Simulation summary

Within ωB97M-V//ωB97X-D3(BJ), gaseous InMeBr (name: bromo(methyl)indium) (remark: not checked against measurements) is found to have an ionisation energy (vertical) of 7.83 eV, an IP_ad of 6.81 eV, a VEA of 1.69 eV, an adiabatic electron affinity of 2.17 eV and a VDE (anion) of 2.44 eV.

Within DFT-PBEsol, a single Ni self-diffusion hop by the vacancy mechanism in Ni2Al3 (P-3m1) (migration path of 4.01 Å, initial-to-final site vector (1, 1, 0) in crystal coordinates) (remark: not checked against measurements; the jump passes through an intermediate minimum) is found to have an energy barrier Eb of 2.72 eV.

an unsupported 8-cation-layer ZrO2 (-101) slab cleaved from the monoclinic P21/c phase (HCl adsorbed on both faces, 1 per 35 Å² on each) was studied in r²SCAN+rVV10 (remark: not checked against measurements), where its longitudinal surface stress along the 5.23 Å edge of the surface cell (negative if compressive) equals 0.66 N/m, its diagonal component of the surface stress tensor perpendicular to the 5.23 Å lattice vector (tension taken as positive) equals 2.36 N/m and its magnitude of the shear component of the surface stress along the 5.23 Å axis equals 0.01 N/m.

the gas-phase reaction InF2 → InF + F was studied in ωB97M(2)//PBE0-D3(BJ) (remark: not checked against measurements), where its bond-breaking enthalpy at 298 K equals 248.3 kJ/mol.

Within DFT-HSE06, Sc-doped wurtzite Zn0.67Mg0.33O with Sc on 4.17% of cation sites and charge-compensating vacancies on 2.08% of cation sites (zero stress, one Zn29Mg16Sc2O48 special quasirandom structure (SQS)) (remark: not checked against measurements; functionals disagree widely) is found to have a kt² of 34.3 %.

the reaction CoCp(CO)* → Co(CO)* + (Cp)* on Al/Co-terminated CoAl(110) was studied in harmonic transition-state theory on RPBE//rev-vdW-DF2 (remark: may include the slab's own magnetism; DFT didn't follow the whole path), where its log10(kf/s⁻¹) at 200 °C equals -1.2, its log10(kf/s⁻¹) at 300 °C equals 1.3, its log10(kf/s⁻¹) at 400 °C equals 3.1 and its log10(k_rev/s⁻¹) at 300 °C, per site at unit coverages equals 8.5.

[NbO(O2)(OH)(H2O)3](aq) (distorted pentagonal bipyramidal, singlet, ligand bound by 2 O; ligand, in any protonation state: peroxide) was studied in ωB97M-V/SMD//B3LYP-D4 with no outer waters, where its lowest Wiberg bond order from Nb to the ligand's O equals 0.68, its highest Wiberg bond order from Nb to the ligand's O equals 0.69, its Wiberg bond index (WBI) of the Nb–oxo bond equals 1.79, its Nb-OH bond order (Wiberg) equals 0.69, its smallest WBI between Nb and a coordinated water molecule equals 0.16 and its greatest Nb–Ow Wiberg index among the water ligands equals 0.32.

Within DFT-r2SCAN, a Zn atom (bonded to 4 O; to 5 O without the defect; 2.45 Å from the defect) at an O vacancy holding one H (charge -1; as H on metal; the missing O was bonded to 1 In and 3 Zn; nearest metals Zn at 1.8 Å, Zn at 2.1 Å, In at 2.2 Å, Zn at 2.4 Å and Zn at 3.3 Å) in amorphous In-Zn mixed oxide with a molar In-to-Zn ratio of 1:1 (remark: not checked against measurements; a learned potential made the glass; it may ionize in a larger cell; metals trap two of the electrons, and in HSE06 such forms are almost never as stable as charge +1; without the cell's charged background, about 0.2 eV higher per unit of positive charge; with the core hole its sign may differ) is found to have an initial-state zinc 1s core-electron binding energy minus its mean value in the film without defects of 0.59 eV and an initial-state zinc 1s core-electron binding energy minus that of the same atom without the defect of 0.37 eV.

A free-standing 0.63 nm thick (110) film of RhAl (Pm-3m) (3 atomic layers, with 8 Cl atoms/nm² adsorbed in an ordered layer on the top face) was studied in DFT-r2SCAN (remark: this method missed its lab check on elements' work functions), where its work function Φ averaged over both faces equals 4.99 eV.

A Si dangling bond (backed by two Si and one Ge, a model of the Pb1 centre) near the interface of SiO2 on pseudomorphic Si0.5Ge0.5(001) with the in-plane lattice constant of Si (1.0 Å into the Si0.5Ge0.5 from interface 1, total charge +1, reaction: Si-H + H on an anion → bare Si + H2) was studied in HISS (remark: one path at one site in one model; the reactants have a lower arrangement; the same calculation in HSE06 missed its lab check), where its energy of the initial configuration referenced to the lone neutral dangling bond, a free H2 molecule and a hole at the Si0.5Ge0.5 VBM equals 0.19 eV.

An In atom (neighbours O at 2.09, 2.11, 2.12, 2.15 and 2.17 Å; nearest metal In at 3.13 Å; 4.98 Å from the defect) at an O vacancy (charge +1; the missing O was bonded to 1 In and 2 Zn; nearest metals Zn at 1.8 Å, In at 2.0 Å, Zn at 2.3 Å, In at 3.1 Å and In at 3.6 Å) in amorphous In-Zn mixed oxide with a molar In-to-Zn ratio of 5:1 was studied in LAK on r²SCAN geometries (remark: a learned potential made the glass; it may ionize in a larger cell; this form is never the stable one in HSE06), where its l = 0 component of the spin population in the atom's PAW augmentation sphere equals 0.002 electrons, its p contribution to the atom's net spin in its projector augmented-wave (PAW) sphere equals 0.002 electrons and its atomic d spin population ρd within the PAW radius equals 0.001 electrons.

An In atom (bonded to 5 O at 2.08 to 2.20 Å) in amorphous 10:1:1 indium-gallium-zinc oxide (quenched structure 2, no defects) was studied in HSE06 on r²SCAN geometries (remark: such values missed their lab check, which had only other elements; a learned potential made the glass), where its ¹¹⁵In quadrupolar coupling constant C_Q equals 182 MHz.

Within DFT-r2SCAN, O migration by the interstitial mechanism in CuAl2 (I4/mcm) (remark: not checked against measurements) is found to have a migration energy for three-dimensional diffusion excluding zero-point energy of 2.08 eV and a zero-point-corrected energy barrier to three-dimensional migration of 2.06 eV.

Within HSE06 (partly with r²SCAN force constants) + T-matrix and Boltzmann transport, a fluorine dopant on an arsenic site in zinc-blende AlAs (charge state +2, off-center F, free-carrier scattering neglected, defect concentration 1×10²⁰ cm⁻³) (remark: the same calculation in r2SCAN missed its lab check on dopants that give free carriers) is found to have a mean phonon-defect scattering rate at 0.5 THz (mass perturbation only) of 0.0086 ns⁻¹, a mean phonon-defect scattering rate at 1 THz (mass perturbation only) of 0.14 ns⁻¹, a mean phonon-defect scattering rate at 1.5 THz (mass perturbation only) of 0.74 ns⁻¹, a mean phonon-defect scattering rate at 2 THz (mass perturbation only) of 2.6 ns⁻¹, a mean phonon-defect scattering rate at 3 THz (mass perturbation only) of 19 ns⁻¹ and a mean phonon-defect scattering rate at 4 THz (mass perturbation only) of 56 ns⁻¹.

Within r²SCAN+rVV10, wurtzite GaN with Dy on 33.3% of the cation sites (stress-free, one quasi-random Ga32Dy16N48 cell, single domain) (remark: this method missed its lab check) is found to have a piezoelectric coefficient d33 of 14.8 pm/V, a piezoelectric coefficient d31 of -6.6 pm/V, a piezoelectric coefficient d15 of -5.8 pm/V and an effective thin-film piezoelectric constant d33,f, clamped in plane, along c of 7.70 pm/V.

RuO4 on NH-terminated TiN(111), with 1 ML NH in the next-layer N sites (non-dissociative adsorption, θ = 1.08 nm⁻²) was studied in r²SCAN+rVV10 (remark: an idealized termination; a bond of the surface opens), where its d_min(O_ads-Ti_surf) equals 1.92 Å, its shortest N-H···O hydrogen bond length, from surface H to acceptor O equals 2.17 Å and its largest change in Ru-O bond length on adsorption equals 0.192 Å.